DFT results

Formula & Symmetry & Functional & Mean atomic volume [Å³/atom] \\
\hline
TiCrCuS$_{4}$ & P2, No. 3 & r2SCAN meta-GGA & 17.3 \\
RuCdCsBr$_{6}$ & C2, No. 5 & r2SCAN+rVV10 & 36.0 \\
GaNb & I4$_{1}$/amd, No. 141 & r2SCAN meta-GGA & 16.5 \\
La2RuGe2 & C2/m & r2SCAN meta-GGA & 23.8 \\
ZrNi$_{2}$Rb$_{2}$Se$_{4}$ & P-1, No. 2 & r2SCAN meta-GGA & 24.2 \\
Th$_{2}$CeSr$_{3}$As$_{6}$ & C2/m, No. 12 & r2SCAN+rVV10 & 29.0 \\
SnCuAs & P3m1, No. 156 & r2SCAN meta-GGA & 21.0 \\
Nb$_{12}$P$_{7}$ & P-6, No. 174 & r2SCAN meta-GGA & 15.7 \\
AlPtMg$_{2}$ & P6$_{3}$/mmc, No. 194 & r2SCAN meta-GGA & 17.7 \\
La2ZnSi & Imm2 & r2SCAN meta-GGA & 24.9 \\
V6CrAl & Pm-3 & r2SCAN meta-GGA & 13.3 \\
K3Li2HgF8 & P-3m1 & r2SCAN meta-GGA & 15.8 \\
La3GeSe2 & Immm & r2SCAN+rVV10 & 29.1 \\
Nb$_{6}$Cr$_{3}$O$_{11}$ & P-3m1, No. 164 & r2SCAN+U & 12.1 \\
SnLiKBr$_{6}$ & P-31c, No. 163 & r2SCAN+rVV10 & 31.9 \\
CePtAl4Ge2 & R-3m & r2SCAN meta-GGA & 20.2 \\